Q: What does r2SCAN+rVV10 give for BrCaS2Sb (space group C2/m)?
A: The electron effective mass along [010] is 0.18 m_0, the electron effective mass in a direction tilted 11 degrees from the perpendicular to the ab plane is 1.1 m_0 and the electron effective mass at 11° from the a axis is 9.9 m_0.

Q: What does r2SCAN+U give for FOV (space group Pnma)?
A: The electron effective mass along c is 2.6 m_0, the conduction-band effective mass along a is 14 m_0 and the electron effective mass along [010] is 19 m_0.

Q: What does r2SCAN+U give for Co2FeO4 (space group Imma)?
A: The electron effective mass along [010] is 1.6 m_0, the conduction-band effective mass along a is 4.3 m_0 and the electron effective mass along c is 4.8 m_0.

Q: What does r2SCAN meta-GGA give for BiMgO3 (space group R-3)?
A: The effective mass of electrons in the (001) plane is 0.75 m_0 and the electron effective mass along c is 0.67 m_0.

Task: estimate the r2SCAN+rVV10 result for Br9Cs3Na2Pu (space group P-3m1).
Answer: electron effective mass along c 49 m_0

Task: estimate the r2SCAN+rVV10 result for Li2RbSb (space group Pmmn).
Answer: electron effective mass along [010] 0.22 m_0, electron effective mass along c 0.29 m_0 and conduction-band effective mass along a 0.43 m_0

Task: estimate the r2SCAN meta-GGA result for AgO6Pb2Pu (space group R3).
Answer: effective mass of electrons in the (001) plane 13 m_0

Task: estimate the r2SCAN meta-GGA result for BaNdSn2S6 (space group Pmc21).
Answer: conduction-band effective mass along a 0.24 m_0, electron effective mass along c 0.38 m_0 and electron effective mass along [010] 0.38 m_0

Task: estimate the r2SCAN+rVV10 result for Br8PuZn2 (space group C2/m).
Answer: electron effective mass along c 5.1 m_0

Task: estimate the r2SCAN meta-GGA result for MoO4Sr (space group P21/c).
Answer: electron effective mass in a direction tilted 7 degrees from the perpendicular to the ab plane 4.0 m_0, electron effective mass at 7° from the a axis 8.1 m_0 and electron effective mass along [010] 11 m_0

Task: estimate the r2SCAN meta-GGA result for Cs2Pb(SO4)2 (space group R-3m).
Answer: effective mass of electrons in the (001) plane 1.0 m_0 and electron effective mass along c 3.2 m_0

Q: What does r2SCAN meta-GGA give for O6RuSrTa (space group P312)?
A: The effective mass of electrons in the (001) plane is 7.2 m_0.

Task: estimate the r2SCAN+rVV10 result for BaCl5Sm (space group C2/c).
Answer: electron eff. mass (3° off the (100) normal) 1.4 m_0, electron effective mass along a direction 3° from [001] 1.8 m_0 and electron effective mass along [010] 1.9 m_0

Q: What does r2SCAN meta-GGA give for KNO2 (space group Cm)?
A: The electron effective mass at 11° from the a axis is 6.3 m_0, the electron effective mass along [010] is 8.4 m_0 and the electron effective mass in a direction tilted 11 degrees from the perpendicular to the ab plane is 46 m_0.

Task: estimate the r2SCAN+U result for Co3MnNa3O8 (space group R-3m).
Answer: effective mass of electrons in the (001) plane 1.4 m_0 and electron effective mass along c 2.8 m_0

Task: estimate the r2SCAN meta-GGA result for In2GeF6 (space group P-3m1).
Answer: effective mass of electrons in the (001) plane 0.46 m_0 and electron effective mass along c 0.73 m_0

Q: What does r2SCAN meta-GGA give for AlCd2NaS4 (space group I-42m)?
A: The effective mass of electrons in the (001) plane is 0.24 m_0 and the electron effective mass along c is 0.26 m_0.

Task: estimate the r2SCAN+U result for AcO4W (space group C2/c).
Answer: electron effective mass along a direction 5° from [001] 0.86 m_0, electron eff. mass (5° off the (100) normal) 2.0 m_0 and electron effective mass along [010] 2.6 m_0

Q: What does r2SCAN meta-GGA give for O10Sn3Sr4 (space group I4/mmm)?
A: The effective mass of electrons in the (001) plane is 0.29 m_0 and the electron effective mass along c is 0.53 m_0.

Q: What does r2SCAN meta-GGA give for LiNb7O12 (space group P21/c)?
A: The electron effective mass along a direction 15° from [10−1] is 4.3 m_0, the electron effective mass along a direction 18° from [101] is 18 m_0 and the electron effective mass along [010] is 20 m_0.

Task: estimate the r2SCAN+U result for O8P2TiV (space group P1).
Answer: electron effective mass along a direction 6° from [110] 21 m_0 and electron effective mass along a direction 4° from [1−10] 33 m_0

Task: estimate the r2SCAN meta-GGA result for beta-AsLiO6U.
Answer: conduction-band effective mass along a 49 m_0

Task: estimate the r2SCAN meta-GGA result for F5In2Sc (space group C2/c).
Answer: electron effective mass along [010] 0.40 m_0, electron eff. mass (3° off the (100) normal) 0.58 m_0 and electron effective mass along a direction 3° from [001] 0.81 m_0

Q: What does r2SCAN+rVV10 give for C15H12Cl2N2O2 (space group P-1)?
A: The electron effective mass along a direction 4° from [111] is 15 m_0 and the conduction-band effective mass 17° off the ac-plane normal is 41 m_0.